Formula  Space group  Case  Functional  Remark  net magnetization [Bohr magnetons per atom]
Co$_3$PtNi$_2$(001)  I4$_1$/amd, No. 141  10.5 Å thick film  SOGGA  -  1.2
Mn2CoO6  C2/m  sheet, 2 layers  r2SCAN+D3(BJ)  not the ground state  0.8
CoPtNi2Al2  P4mm  -  HSE06  -  0.3
CoAlGe(100)  P4/nmm, No. 129  5.8 Å thick film  optB86b-vdW  -  0.1
CrRu$_5$Al$_4$(110)  P4/mmm, No. 123  8.4 Å thick film  r2SCAN  -  0.2
Fe3GeTe2  P63/mmc  sheet, 2 layers  LDA  -  1.0
Ti$_3$IrCo$_2$  P$\bar{3}$m1, No. 164  -  vdW-DF-cx  -  0.3
BaLaFeO$_4$(100)  I4mm, No. 107  3.8 Å thick film  HISS  -  0.7
Ru5Ir6Co  Immm  (001) surface, 5.7 Å film  PBEsol  -  0.1
MoCoNi  P3m1, No. 156  -  TM  -  0.4
La2FeCoO6  R-3  (11-20) surface, 10.9 Å film  r2SCAN+rVV10  -  0.6
LaCoPO (lanthanum cobalt oxyphosphide)  -  (100) surface slab, ≈10 Å thick, La → Nd substitution at the outermost La sites  PBEsol  -  0.3
Ag$_2$Cr$_2$SnS$_6$(010)  C2/m, No. 12  10.7 Å thick film  r2SCAN  -  0.5
NbNiSi$_2$(100)  P4/nmm, No. 129  3.5 Å thick film  PBEsol  -  0.0
Fe2Ir5Ni2  -  (001) film, about 11 Å thick (on the ordered crystal's own axes)  vdW-DF-C09  not the ground state  0.6
Eu$_2$PBr  R$\bar{3}$m, No. 166  -  HSE06  -  3.5
MnPd10  C2/m  -  r2SCAN  -  0.7
VSnPtS$_6$  Cm, No. 8  freestanding sheet, 2 monolayers  rVV10  -  0.1
WFe$_2$Pt$_3$  P4/mmm, No. 123  -  PBEsol  -  1.1
FePt$_4$Pd$_4$  I4/mmm, No. 139  -  LDA  -  0.6
Ti2Co7  -  (001) film, about 12 Å thick  PBEsol  -  0.9
CoNiGe(10$\bar{1}$0)  P$\bar{6}$2m, No. 189  5.7 Å thick film  PBEsol  -  0.4
InCdTiCl$_6$  P312, No. 149  -  r2SCAN  -  0.1
scheelite gadolinium vanadate(001)  -  11.3 Å thick film  PBEsol  -  1.2